A surface O atom (bonded to 2 Ga, and to Hf of the adsorbate; 0.1 Å below the adsorbate-free surface's top heavy atom; one of 2 alike) beside reacted HfCl4 (split into Cl3Hf (on Ga and O) and Cl (on Ga)) on clean β-Ga₂O₃(010) slab (coverage 0.73 per nm²) was studied in r2SCAN+rVV10 (remark: the surface is metastable, as it has a lower form; other products may be lower), where its min. O-Ga bond distance equals 1.84 Å, its longest O–Ga bond length equals 2.01 Å and its r(O_surf–Hf_ads) equals 2.09 Å. Within GGA-PBEsol, W (#223) (A15 structure, in tension along [110], other stresses relaxed) (remark: past the first instability in r2SCAN) is found to have a true stress at 17.5% elongation of 34.6 GPa, a true stress at 20% elongation of 35.3 GPa, a true stress at 22.5% elongation of 35.1 GPa and a true stress at 25% elongation of 34.6 GPa. Within GGA-PBEsol, the band of the Mo-Cl stretch of Cl bonded to Mo (mixed with the torsion of OH bonded to Si; skeletal bend at Mo bonded to Cl and three O; one mode per cell) at the reacting site after the step O-H* + MoO2Cl2 → O-MoO2Cl* + HCl on Si(111), with one OH on each top Si atom (1.2 nm² cell) (remark: an idealized termination; the product may have lower forms) is found to have a harm. freq. of 467 cm⁻¹. Within HSE06 on r2SCAN geometries, an O atom (bonded to 1 In and 2 Zn; 2.73 Å from the defect) at an O vacancy holding two H (charge 0; as two H on metals; the missing O was bonded to 2 In and 2 Zn; nearest metals Zn at 1.9 Å, In at 2.4 Å, Zn at 2.6 Å, In at 2.8 Å and Zn at 3.0 Å) in In-Zn-O in the amorphous phase (In:Zn at. ratio 1:2) (remark: such values missed their lab check; a learned potential made the glass) is found to have a ¹⁷O quadrupolar coupling constant C_Q of 3.79 MHz. polar orthorhombic (Pca21) Hf0.5Zr0.5O2 with Sr on 3.12% of the cation sites and compensating vacancies on 1.56% of the O sites (clamped to the polar phase's (111) plane at -2% biaxial strain, in its own lowest orientation, one quasi-random Zr16Hf15SrO63 cell) was studied in r2SCAN+rVV10 (remark: not checked against measurements), where its shortest pseudocubic lattice parameter equals 5.012 Å, its intermediate-length cell edge in the pseudocubic setting equals 5.053 Å and its largest pseudocubic lattice parameter equals 5.215 Å. An ordered monolayer of the aminosilane C10H16F9NSi (O-H* + R-SiMe2(NMe2) → O-SiMe2R* + HNMe2, R = 1H,1H,2H,2H-perfluorohexyl) on β-Si₃N₄(0001) terminated with 6.0 OH nm⁻² and 6.0 NH nm⁻² (2 molecules per nm², 1 per cell) was studied in rev-vdW-DF2 (remark: this kind of calculation missed its lab check), where its monolayer thickness d between the uppermost atoms of the uncoated substrate and of the molecules, neglecting H equals 8.6 Å. Within optB88-vdW//rev-vdW-DF2, the reaction Hf(N(CH3)2)3(NH2)(Cp)* + H* → Hf(N(CH3)2)2(NH2)(Cp)* + HN(CH3)2* on Hf/N-terminated HfN(100) (remark: this method puts whole depositions too far uphill) is found to have a reaction energy for separately adsorbed reactants and products of 0.03 eV. Within HISS, B on Si's site with added H near the interface of SiO2 on Si0.75Ge0.25(001) strained to Si (3.5 Å into the Si0.75Ge0.25 from interface 1) (remark: one site in one model; one charge is only metastable; the same calculation in HSE06 missed its lab check) is found to have an ε(0/-1) − E_VBM, Si₀.₇₅Ge₀.₂₅ of 1.42 eV. solid W(iPr-amd)(C3H7N)Cl3 (C3H7N has SMILES CC(C)[N-2]) (molecular crystal, space group P21/c, 8 formula units per primitive cell, an ordered model of a disordered crystal) was studied in r2SCAN+rVV10//rev-vdW-DF2 (remark: the same calculation in rev-vdW-DF2 missed its lab check on differences between like compounds), where its static sublimation energy without vibrational contributions equals 129.7 kJ mol⁻¹ and its sublimation enthalpy at 298 K, estimated as the static lattice energy magnitude minus 2RT equals 124.7 kJ mol⁻¹. An O atom (in a molecule with no bond to the surface; bonded to C; accepting 2 H bonds from O) of intact adsorbed 2,2,6,6-tetramethyl-3,5-heptanedione (enol) on hydroxylated α-Al2O3(0001), with 15.3 bridging OH per nm² (coverage 0.73 per nm²) was studied in r2SCAN on r2SCAN+rVV10 geometries, where its Bader atomic charge q(O) in the electronic ground state equals -1.19 e, its Bader atomic charge q(O) in the core-hole final state, hole charge counted equals -0.72 e and its number of electrons gained by the adsorbate on core-hole formation from Bader analysis, which overestimates the charge transfer equals 0.07. gaseous La(OEt)3 (name: triethoxolanthanum) was studied in B2GP-PLYP-D3(BJ)//ωB97X-D3(BJ) (remark: not checked against measurements), where its vertical IP equals 9.11 eV, its adiabatic ionization energy equals 8.15 eV, its electron affinity (vertical) equals 0.36 eV, its electron affinity (adiabatic) equals 0.46 eV and its vertical detachment energy of the anion equals 0.58 eV. the wet-etch step in which aqueous OH⁻ breaks the In-P bond of the InP cluster model In(OH)₂(H₂O)-PH₂ (3 further explicit waters, etchant at 1 mol/L, hydrolysis) was studied in ωB97M-V/SMD//B3LYP-D4 (remark: this method missed its lab check; includes the metal's uptake of water; the metal may hold too few waters), where its Gibbs free energy of the 1st TS referenced to reactants at infinite separation, In–P bond cleavage, T = 25 °C equals 67.0 kJ mol⁻¹ and its G(INT) − G(separated reactants), bond broken, no new non-aqua group on the metal, 25 °C equals 54.2 kJ mol⁻¹. The recoil ejection of HfCl from the surface of aminated monoclinic HfO2(001), with 3.8 bridging NH2 and 3.8 bridging OH per nm², then modified (NH2 replaced by Cl: 3.8 per nm²) (kick along the outward normal to the group HfCl as a whole with ligands that it shared with its neighbours, which has 5 Hf-O and 1 Cl-Hf bonds to the surface and whose Hf lies 2.26 Å below the highest atom, 1.06 nm² cell at 0 K, one trajectory after a recoil of 14.53 eV, the departing fragment being the kicked atoms with any ligands that hung on them, less any that have broken away) was studied in r2SCAN molecular dynamics (remark: may be off, as the trajectory didn't conserve energy well), where its kinetic energy of the departing fragment along the surface normal at t = 14.8 fs equals 12.66 eV, its kinetic energy of the departing fragment along the surface normal at t = 31.3 fs equals 9.54 eV, its kinetic energy of the departing fragment along the surface normal at t = 49.3 fs equals 6.76 eV, its kinetic energy of the departing fragment along the surface normal at t = 71.8 fs equals 4.41 eV, its kinetic energy of the departing fragment along the surface normal at t = 98.8 fs equals 2.94 eV and its kinetic energy of the departing fragment along the surface normal at t = 132.25 fs equals 2.21 eV. Within r²SCAN, vacancy-mediated germanium diffusion in WSi₂ (#139) (on Si's site, paired with a vacancy of Si, rich limits set by the pure elements or spontaneous vacancies, ignoring other compounds) (remark: this method missed its lab check; may not be converged with the cell's size; diffusion in real samples may be far faster) is found to have a W-rich activation energy for diffusion via equilibrium vacancies of 2.15 eV and a Si-rich activation energy for diffusion via equilibrium vacancies of 2.61 eV. the reaction Si2H6* → SiH3SiH2* + H* on Si-terminated C54-TiSi2(111) precovered with 3.9 (Cp) per nm² (1.82 nm² cell) was studied in optB88-vdW//rev-vdW-DF2 (remark: the same calculation in rev-vdW-DF2 missed its lab check on clean surfaces' barriers; the layer has a lower arrangement that the search missed; the saddle has no imaginary mode on a rigid slab; getting through the layer probably has a higher barrier; it binds differently on the clean surface; the clean surface's cell may differ in width), where its TS energy shift, covered minus clean surface, gas-referenced equals 0.93 eV. Within r2SCAN+rVV10, HfO₂ (polar orthorhombic Pca2₁) doped with Mg on 6.25% of the cation sublattice and charge-balanced by vacancies on 3.12% of O sites ((111) film at +2% biaxial strain, one quasi-random Hf30Mg2O62 cell, uniform polarization reversal with the polar and spacer layers swapping roles) (remark: another path to the same state is lower) is found to have a volume per cation site at the transition state of 35.03 Å³ and a calculated bandgap energy (at the transition state) of 4.32 eV. Within transition-state theory with Eckart tunneling on CCSD(T)//ωB97X-D3(BJ), the gas-phase protolysis SiH3N(CH3)2 + H2O2 → SiH3OOH + HN(CH3)2 (remark: the same calculation in ωB97M-V missed its lab check on rates) is found to have a log10(k∞/cm³ molecule⁻¹ s⁻¹) at 100 °C of -21.0, a log10(k∞/cm³ molecule⁻¹ s⁻¹) at 200 °C of -19.6, a log10(k∞/cm³ molecule⁻¹ s⁻¹) at 300 °C of -18.7 and a log10(k∞/cm³ molecule⁻¹ s⁻¹) at 400 °C of -18.0. Within rev-vdW-DF2, the band of the S-H stretch of SH bonded to Ge (mixed with the S-H stretch of weakly hydrogen-bonded SH bonded to Ge; 2 modes per cell) at the reacting site before the step S-H* + Hf(NMe2)4 → S-Hf(NMe2)3* + HNMe2 on SH/H-terminated Ge(100)-(2×1) (one of each per dimer, all SH on the same side of the dimer row) (1.3 nm² cell) is found to have an average bond length for the stretching mode of 1.361 Å. Within r2SCAN ΔSCF on HSE06 geometries, a Ga atom (bonded to 2 O at 1.83 to 1.92 Å and 2 As at 2.46 to 2.53 Å; bonded to the added O; 0.6 Å into the In0.5Ga0.5As from the interface) at a Ga dangling bond (backed by two As and one O) with added OH (charge 0; 0.2 Å into the amorphous Al2O3 from the interface) in a stack of Al2O3 on cation-terminated In0.5Ga0.5As(001) (remark: atoms' shifts narrowly missed their lab check; one small model of the interface; the alloy is an ordered stand-in) is found to have an EB(Ga 2p) − ⟨EB⟩(Ga 2p inside defect-free In₀.₅Ga₀.₅As) of 0.05 eV. Within ωB97M-V//ωB97X-D3(BJ), gaseous Rh(NH2)2 (name: diamidorhodium) (remark: spin-contaminated) is found to have a Rh 4d contribution to the hole orbital after ionisation without geometry relaxation of 49 %, a Rh 5s contribution to the hole orbital after ionisation without geometry relaxation of 24 % and a N 2p contribution to the hole orbital after ionisation without geometry relaxation of 23 %. Within GGA-PBEsol, the band of the bend of OH bonded to Hf and Si (mixed with the Si-O stretch of O bonded to Hf and Si; the higher in wavenumber of 2 such; one mode per cell) at the reacting site after the step O-H* + HfCl4 → O-HfCl3* + HCl on (101̄0) surface of α-quartz SiO₂ bearing 7.6 vicinal silanols per nm² (1.3 nm² cell) (remark: such values missed their lab check in r2SCAN+rVV10; the product may have lower forms) is found to have a harm. freq. of 1092 cm⁻¹. Within LAK on r2SCAN geometries, a Zn atom (bonded to 4 O; 3.58 Å from the defect) at interstitial H (charge -1; as a hydroxyl; nearest metals Zn at 2.4 Å, Zn at 2.5 Å, Ga at 2.6 Å, Ga at 2.7 Å and Zn at 2.7 Å) in Ga-Zn-O in the amorphous phase (Ga:Zn at. ratio 1:1) (remark: such values missed their lab check; a learned potential made the glass; metals trap two of the electrons; includes a lasting rearrangement of the glass) is found to have a C_Q (e²qQ/h) of ⁶⁷Zn of 27.0 MHz. An O atom (bonded to 3 In and 1 Zn; 3.34 Å from the defect) at an O vacancy with one H 2.6 Å away (charge -1; as H on metal; the missing O was bonded to 3 In; the metals nearest to the vacant site are In at 1.5 Å, In at 2.0 Å, In at 2.3 Å, Ga at 3.1 Å and Zn at 3.2 Å) in a-InGaZnO (In:Ga:Zn = 2:3:1) was studied in r²SCAN (remark: not checked against measurements; a learned potential made the glass; metals trap two of the electrons, and in HSE06 such forms are almost never as stable as charge +1; without the cell's charged background, about 0.2 eV higher per unit of positive charge; with the core hole its sign may differ), where its O 1s BE shift (initial state only) vs. mean O BE of the defect-free film equals -0.04 eV and its defect-induced initial-state shift in the O 1s binding energy of the same atom equals -0.10 eV. Gallium incorporated on the zirconium sublattice neighboring an oxygen vacancy in monoclinic ZrO₂ (#14) (charge 0, spin 1/2, on the O site with 3 Zr at a mean 2.09 Å, about C1 symmetry, nucleus: Zr with 7 O at 2.06 to 2.29 Å, 3.4 Å from the atom with the most spin) was studied in HSE06 (remark: hardly checked against measurements for such a metal; this charge is never the stable one; much of the isotropic part may be the PAW potential's error; the isotropic part is numerically unsure by about 3 MHz; the orbital term is left out, and may be large; the isotropic part lacks core polarization), where its ⁹¹Zr hyperfine interaction tensor eigenvalue closest to zero equals -8.90 MHz, its intermediate-magnitude principal value of the ⁹¹Zr hyperfine tensor equals -9.72 MHz and its ⁹¹Zr hyperfine interaction tensor eigenvalue of greatest magnitude equals -10.4 MHz.